Computed values

SrSn₃(PO₄)₄ in P2₁ by DFT-PBEsol => density 4.35 g/cm³
TaNb2AuC2S in R3m by DFT-r2SCAN => density 10.30 g/cm³, cohesive energy 6.71 eV/atom, states at Fermi level 0.498 per eV per atom
LaYSe₃ in Pnma, no spin by r2SCAN+rVV10 => density 5.92 g/cm³, cohesive energy 5.62 eV/atom
Ho3CuSiSe7 in P63 by DFT-r2SCAN => density 6.90 g/cm³, energy above competing phases 10 meV/atom
Sr16AuZr7O32 in P-1 by DFT-PBEsol => density 5.40 g/cm³, energy above competing phases 37 meV/atom
Cs₂La₂S₃ in P3̄m1 by r2SCAN+rVV10 => density 4.15 g/cm³, energy above competing phases 32 meV/atom, cohesive energy 4.68 eV/atom, states at Fermi level 0.40 per eV per atom
Th2Co2In in Cmmm by DFT-r2SCAN => density 10.80 g/cm³, energy above competing phases -16 meV/atom, cohesive energy 5.04 eV/atom, states at Fermi level 0.52 per eV per atom
TiRuTe in F-43m by DFT-r2SCAN => density 8.08 g/cm³, energy above competing phases 40 meV/atom, cohesive energy 5.10 eV/atom
TlUO₃ in Pm3̄m by DFT-r2SCAN => density 10.04 g/cm³, energy above competing phases -59 meV/atom, cohesive energy 5.98 eV/atom
ordered Na₀.₅Li₂.₅Ga₃.₅Al₀.₅SbTe₆ in P1 by DFT-r2SCAN => density 4.59 g/cm³, energy above competing phases 20 meV/atom, cohesive energy 2.98 eV/atom
BaSi in Cmcm by r2SCAN+rVV10 => density 4.42 g/cm³, energy above competing phases -27 meV/atom, cohesive energy 4.08 eV/atom, states at Fermi level 0.25 per eV per atom [measured: density 4.433 g/cm³ (X-ray)]
TaAlSi in Fdd2 by DFT-r2SCAN => density 8.51 g/cm³, energy above competing phases 69 meV/atom, cohesive energy 5.78 eV/atom, states at Fermi level 0.29 per eV per atom
IrInP₆ in Pn3̄ by DFT-r2SCAN => density 5.56 g/cm³, energy above competing phases 182 meV/atom, cohesive energy 4.02 eV/atom, states at Fermi level 0.01 per eV per atom
Sr₂Ni in P3̄m1 by r2SCAN+rVV10 => density 3.52 g/cm³, energy above competing phases 10 meV/atom, cohesive energy 2.94 eV/atom, states at Fermi level 0.49 per eV per atom
ordered CuSe₀.₅S₀.₅ in I4̄2d by DFT-r2SCAN => density 5.32 g/cm³, energy above competing phases 18 meV/atom, cohesive energy 3.55 eV/atom, states at Fermi level 0.82 per eV per atom
HfZr₂Si₄Se in I4̄m2 by DFT-r2SCAN => density 6.55 g/cm³, cohesive energy 5.76 eV/atom, states at Fermi level 0.277 per eV per atom
NaLi₅Mo₂Te₃Se₄ in P312 by r2SCAN+rVV10 => density 4.81 g/cm³, energy above competing phases 88 meV/atom, cohesive energy 3.56 eV/atom
Ca₃GeSe₂S₂ in Cc by DFT-r2SCAN => density 3.50 g/cm³, energy above competing phases 39 meV/atom, cohesive energy 4.47 eV/atom
Ba₂Sc₈Ni₇Sb₈S₂ in P4̄m2 by DFT-PBEsol => density 6.23 g/cm³, energy above competing phases 28 meV/atom, states at Fermi level 0.10 per eV per atom
In₈W₇Se₁₄S₈ in R3 by DFT-r2SCAN => density 6.09 g/cm³, energy above competing phases 20 meV/atom, cohesive energy 4.34 eV/atom
Ba₂BeAlO₃N in C2/m by r2SCAN+rVV10 => density 5.39 g/cm³, energy above competing phases 41 meV/atom, cohesive energy 5.76 eV/atom
NiCuZn₂ in Pmmn by DFT-r2SCAN => density 8.76 g/cm³, energy above competing phases 13 meV/atom, cohesive energy 3.04 eV/atom, states at Fermi level 0.37 per eV per atom
Ba3SiO in Pnma by r2SCAN+rVV10 => density 4.99 g/cm³, energy above competing phases -32 meV/atom, cohesive energy 4.32 eV/atom
FeNi₆Al in Fm3̄m by DFT-r2SCAN => density 8.26 g/cm³, energy above competing phases 12 meV/atom, cohesive energy 4.79 eV/atom, states at Fermi level 0.45 per eV per atom